| crystal | case | method | remark | result |
|---|---|---|---|---|
| amorphous HfO$_2$ surface with an OH density of 6.7 nm⁻² | reaction Ta(NMe2)5 → Ta(NMe2)4* + NMe2* (with one of the surface's OH pulled off it and onto the Ta, so that the unit has no bond to the surface; Ta(NMe2)5 = pentakis(dimethylamido)tantalum), lateral cell area: 1.19 nm² | r2SCAN+rVV10 | this method missed its lab check on barriers; one patch of a glass that a learned potential made | transition-state energy relative to the separated reactants -0.32 eV |
| amorphous Al$_2$O$_3$ surface with an OH density of 7.2 nm⁻² | reaction [CH3S]* + MoO2Cl2 → Cl* + [CH3S]MoO2Cl at a full inhibitor layer of methanethiol (bound by MeSH + OH* → CH3S* + H2O; 4.5 per nm²), less one molecule per cell,, lateral cell area: 1.11 nm² | HSE06-D3(BJ)//r2SCAN+rVV10 | not checked against measurements; one patch of a glass that a learned potential made; the slab has a lower form | transition-state energy relative to the separated reactants -0.54 eV; activation energy from the adsorbed state 1.09 eV; reaction energy with the products still adsorbed, referenced to the separated reactants -1.26 eV; reaction energy between isolated reactants and isolated products -0.25 eV |